| Formula | Symmetry | System | Theory | Remark | Result |
|---|---|---|---|---|---|
| an extra Cu atom in hydrogenated amorphous silicon carbonitride (SiCN:H) with 21% H | - | charge -1, Fermi level at mid-gap, mean over cells' lowest sites | DD-PBE0 on r2SCAN geometries | not checked against measurements; the glass is a bond-switching model; the guest binds to a flaw of the glass in some cells; the glass settled further in some cells | formation energy with μ_Cu set to the energy of an isolated Cu atom -2.21 eV |
| Si<sub>22</sub>C<sub>22</sub>O<sub>33</sub>H<sub>66</sub> model of organosilicate glass (SiCOH) with a methyl-to-silicon ratio of 1 | - | one Ar atom, at one cell's lowest site, centred 2.39 Å from the nearest atom of the undisturbed glass, closest contact Ar to H 2.73 Å | rev-vdW-DF2 on r2SCAN+rVV10 geometries | not checked against measurements; the glass is a bond-switching model | binding energy of the dissolved species in the host (free gas as zero, negative if bound) -0.15 eV |
| Si<sub>4</sub>O<sub>5</sub>N<sub>2</sub> in the amorphous state | - | one NO molecule, at one cell's lowest site, centred 2.89 Å from the nearest atom of the undisturbed glass, closest contact N to O 2.88 Å | r2SCAN+rVV10 | not checked against measurements; a learned potential made the glass; the search can miss sites where the gas takes an electron or reacts | binding energy of the dissolved species in the host (free gas as zero, negative if bound) -0.38 eV; zero-point energy (ZPE) contribution to the energy of solution 0.03 eV |
| an extra W atom in amorphous WSi2 | - | relaxed from the largest voids, mean over sites | RPBE on r2SCAN geometries | not checked against measurements; a learned potential made the glass; the glass settled further at some sites | solution energy referenced to bulk W 0.16 eV |
| Si<sub>3</sub>N<sub>4</sub> in the amorphous state | - | one Ne atom, at one cell's lowest site, centred 2.69 Å from the nearest atom of the undisturbed glass, closest contact Ne to N 2.72 Å | PBE0-D3(BJ) on r2SCAN+rVV10 geometries | not checked against measurements; a learned potential made the glass | binding energy of the dissolved species in the host (free gas as zero, negative if bound) 0.21 eV |
| an extra Zn atom in fluorosilicate glass (SiOF) with 7% F | - | charge +1, Fermi level at mid-gap, mean over cells' lowest sites | r²SCAN | not checked against measurements; the glass is a bond-switching model | solution energy referenced to bulk Zn 2.19 eV; formation energy with μ_Zn set to the energy of an isolated Zn atom 0.71 eV |
| CoAl | Pm-3m | B bound to the Al vacancy, B next to 8 Co and 6 Al, including the vacancy's formation, B taken from B2H6 with release of H2, removed Al referred to the pure element | r2SCAN+rVV10 on rescaled r2SCAN geometries | not checked against measurements; run without spin, though r2SCAN would give the crystal moments | energy of solution ΔE<sub>sol</sub> (ZPE not included) 2.25 eV; solution energy including r2SCAN zero-point energy 1.84 eV |
| a-SiOC (9 at.% C, H-free, Si<sub>42</sub>C<sub>10</sub>O<sub>64</sub> supercell) | - | one HCl molecule, at one cell's lowest site, centred 3.16 Å from the nearest atom of the undisturbed glass, closest contact H to O 1.96 Å | r2SCAN on r2SCAN+rVV10 geometries | not checked against measurements; the glass is a bond-switching model; for the intact gas, which may also react with the glass | binding energy of the dissolved species in the host (free gas as zero, negative if bound) -0.19 eV |
| organosilicate glass (SiCOH) with CH2 as a quarter of its bridges (modelled as Si32C16O48H32) | - | one NO molecule, at one cell's lowest site, centred 3.08 Å from the nearest atom of the undisturbed glass, closest contact N to O 2.88 Å | PBE0-D3(BJ) on r2SCAN+rVV10 geometries | not checked against measurements; the glass is a bond-switching model; the search can miss sites where the gas takes an electron or reacts | binding energy of the dissolved species in the host (free gas as zero, negative if bound) -0.25 eV |
| amorphous SiCN:H with a hydrogen content of 39 at.% (simulation cell Si<sub>36</sub>N<sub>22</sub>C<sub>28</sub>H<sub>54</sub>) | - | one N2 molecule, at one cell's lowest site, centred 2.75 Å from the nearest atom of the undisturbed glass, closest contact N to H 2.65 Å | r2SCAN on r2SCAN+rVV10 geometries | not checked against measurements; the glass is a bond-switching model | binding energy of the dissolved species in the host (free gas as zero, negative if bound) -0.04 eV |
| WN | Pm-3m | Cu<sub>W</sub> | r²SCAN | not checked against measurements | Cu impurity formation energy, referenced to bulk Cu and bulk W 3.07 eV |
| single Mg impurity in OSG (SiCOH) with a CH3/Si ratio of 1 | - | charge +1, Fermi level at mid-gap, mean over cells' lowest sites | DD-PBE0 on r2SCAN geometries | not checked against measurements; the glass is a bond-switching model | formation energy with μ_Mg set to the energy of an isolated Mg atom -0.87 eV |